Computed values

Formula  Symmetry  System  Method  Remark  Result
CCH2CH2CCCHCHC(a) → CCHCH2CCCHCHC(a) + H(a) on the Ru(0001) facet  -  -  harmonic transition-state theory on r2SCAN+rVV10//rev-vdW-DF2  the same calculation in rev-vdW-DF2 missed its lab check on barriers  log10 of the forward rate constant in s⁻¹ (200 °C) 9.2; log10 of the forward rate constant in s⁻¹ (300 °C) 9.8; log10 of the forward rate constant in s⁻¹ (400 °C) 10.3; log10 of the backward rate constant in s⁻¹ (300 °C, per site at unit coverages) 7.2
amorphous indium-gallium oxide (1:5 In:Ga)  -  Ga atom (bonded to 4 O; 3.33 Å from the defect) (the lower in shift of 2 such) at an O vacancy (charge +2; the missing O was bonded to 3 Ga; nearest metals Ga at 2.0 Å, Ga at 2.1 Å, Ga at 2.5 Å, In at 3.0 Å and Ga at 3.3 Å)  r²SCAN  not checked against measurements; a learned potential made the glass; without the cell's charged background, about 0.2 eV higher per unit of positive charge; with the core hole its sign may differ  initial-state Ga 1s binding-energy shift (relative to its element's mean in the defect-free film) 0.31 eV; initial-state Ga 1s binding-energy shift (relative to the same atom without the defect) 0.35 eV
clean (100) surface of TiN  -  reaction ZrCl4 → ZrCl3* + Cl* at a full inhibitor layer of butanethiol (bound by BuSH → C4H9S* + ½ H2; 5.6 per nm²), less one molecule per cell,, 1.78 nm² supercell  r2SCAN+rVV10  not checked against measurements; other bonds change too; the inhibitors move aside, over an unknown barrier; the reference layer relaxed to a lower form  reaction energy (from the separated reactants to the adsorbed products) -0.76 eV
zinc blende GaN co-doped with 12.5% Li and 12.5% Nb on the cation sites  -  σ = 0, single SQS configuration, Ga36Li6Nb6N48  r2SCAN+rVV10  -  effective coordination number of Ga 3.9; mean bond length of Ga 1.942 Å; effective coordination number of Nb 3.9; mean bond length of Nb 1.940 Å; effective coordination number of Li 3.7; mean bond length of Li 2.035 Å
fourth intermediate in the aqueous oxidation of the Ge-H bond of GeF3-H by HO2⁻  -  3 further explicit waters, etchant at 1 mol/L, multistep oxidation; at this point: adduct  ωB97M-V/SMD//B3LYP-D4  -  Ge-H Wiberg bond order (bond to the leaving group) 0.82; intrinsic atomic orbital charge on the central Ge 1.51 e; intrinsic atomic orbital charge on the leaving H -0.19 e
free-standing (100) slab of nonpolar orthorhombic (Pbcn) ZrO2 with 5 cation layers  -  clean slab, indexed to a 5.0 × 5.6 × 5.2 Å bulk cell  r2SCAN+rVV10  the same calculation in HSE06 missed its lab check; the Pbcn crystal isn't quite a minimum; it may have no barrier to the lower form; only metastable; the k-mesh can miss a band edge  ionisation energy (from the bulk band edge, mean of both faces) 7.89 eV
(101) face of alpha-cristobalite SiO2 carrying 4.9 hydroxyls per square nanometre as single silanols  -  surface O atom (bonded to H and Si, and to Hf of the adsorbate; level with the adsorbate-free surface's top heavy atom) beside the adsorbed product of the step O-Hf(NEtMe)3* + H2O2 → O-Hf(NEtMe)2(OOH)* + HNEtMe (earlier: Hf(NEtMe)4 binds at O-H and loses NEtMe as HNEtMe), 0.61 nm⁻² coverage  PBEsol ΔSCF on r2SCAN+rVV10 geometries  its lab check passed, but had no case like this; the product may have lower forms  core-level O 1s binding energy (from the vacuum level of the adsorbate-free surface, calibrated to one measured line) 539.00 eV; core-level O 1s binding-energy shift (relative to the substrate's own line) 1.05 eV
bare C54-phase TiSi2(001)  -  Hf atom (bonded to 4 Cl, and to 2 Si and 2 Ti of the surface) of intact adsorbed HfCl4, 0.64 nm⁻² coverage  r2SCAN on r2SCAN+rVV10 geometries  the thin slab distorts; the surface is metastable, as it has a lower form; partly dissociated, with a bond stretched by over 18%  Bader charge of Hf (ground state) 1.87 e; Bader charge of Hf (with the core hole, counting its charge) 1.47 e; adsorbate's gain of Bader electrons with the core hole (which overstates the charge transfer) 1.23
beta-Ga2O3  C2/m  As on O's site, on the O site with 3 Ga neighbours at a mean 1.87 Å, net spin 1 μB at charge +2 and 0 μB at charge +1, in a metastable form at charge +2  r²SCAN  one charge is never the lowest (negative U); the carrier changes its orbital on the way; such barriers missed their lab check, and real ones can be far lower  classical capture barrier from the configuration-coordinate curves (electron capture at charge +2) 0.43 eV; Marcus capture barrier (electron capture at charge +2) 0.69 eV
the reaction CH4* → CH3* + H* on Si-terminated IrSi(011) (axes b < a < c)  -  -  harmonic transition-state theory on rev-vdW-DF2  this method missed its lab check on barriers  log10 of the forward rate constant in s⁻¹ (200 °C) 0.2; log10 of the forward rate constant in s⁻¹ (300 °C) 1.9; log10 of the forward rate constant in s⁻¹ (400 °C) 3.1; log10 of the backward rate constant in s⁻¹ (300 °C, per site at unit coverages) -0.2; log10 of the reaction probability per collision from the gas (300 °C) -9.4
reaction of ScF2(H2O)–OSc(OH)2(H2O) (model compound for Sc2O3) with HF and the H3O⁺ ion that cleaves the Sc–O linkage in water  -  extra explicit H2O: 3, etchant: 1 mol/L, preassociated, pathway: metal binds incoming ligand first  ωB97M-V/SMD//B3LYP-D4  this method missed its lab check; includes the metal's uptake of water; the metal may hold too few waters; forms with a further bridge, which can be much lower, were left out  electronic energy of the reactant complex relative to the separated reactants -242.9 kJ/mol; electronic energy of the first transition state relative to the separated reactants (Sc-F forms) -238.5 kJ/mol; electronic energy of the intermediate relative to the separated reactants (with the bond whole and a new group other than water on the metal) -291.7 kJ/mol; electronic energy of the second transition state relative to the separated reactants (Sc-O breaks) -234.4 kJ/mol; electronic energy of the product complex relative to the separated reactants -263.0 kJ/mol
substitutional Cl on the O site in amorphous Ga-Zn-O (Ga:Zn = 1:5)  -  site: O, original coordination: 4 Zn (1.96, 2.00, 2.02, 2.03 Å)  r²SCAN  a learned potential made the glass; not checked against measurements; one site in one model; in a larger cell the conduction band may take its electrons; the ion has left its site, so it's more like an interstitial near a neutral vacancy  transition level below conduction band (+1/-1) -1.21 eV